DFT results

Formula	Space group	Functional	Result
2H-BaNiO3	P63/mmc	PBE+U	magnetic moment 0.0 Bohr magnetons per atom
Ce3N4	R-3m	r2SCAN meta-GGA	formation energy -1.6 eV/atom
MnCrO$_4$ (manganese chromate)	Cmcm, orthorhombic	r2SCAN meta-GGA	density ρ 3.88 g/cc; formation energy ΔE$_{cp}$ relative to the most competing phases 121 meV atom⁻¹; E$_{coh}$ 4.99 eV/atom
LiHfIrSn	F$\bar{4}$3m, cubic	GGA-PBE	formation energy -0.7 eV/atom
NbBaF7	No. 11	r2SCAN meta-GGA	cell volume per atom 15 Å³ per atom
Mn$_7$ThO$_{12}$	Pm, monoclinic	r2SCAN meta-GGA	maximum magnetic moment on an individual atom 4.20 Bohr magnetons; volume magnetization μ$_{0M}$ 0.50 T; abs(P(E$_F$)) 100 %; energy gain of the FM state over the most stable alternative spin configuration -28 meV per magnetic atom
PdPtSe$_2$	P4$_2$/m, tetragonal	r2SCAN meta-GGA	compression modulus 118 GPa
MnFeCl$_4$	R$\bar{3}$m, rhombohedral	r²SCAN+U+rVV10	cell volume per atom 22 Å³ per atom
CaTbMg2	Fm-3m	GGA-PBE	cell volume per atom 29 Å³ per atom
V$_2$CH$_2$	P$\bar{3}$m1, trigonal	r2SCAN meta-GGA	shear modulus μ 140 GPa; Young's modulus 349 GPa
YRe2	Fd-3m	r2SCAN meta-GGA	magnetic moment 0.0 Bohr magnetons per atom
Ni$_2$TiO$_4$ (nickel orthotitanate)	Fd$\bar{3}$m, cubic	r²SCAN+U	cell volume per atom 10 Å³ per atom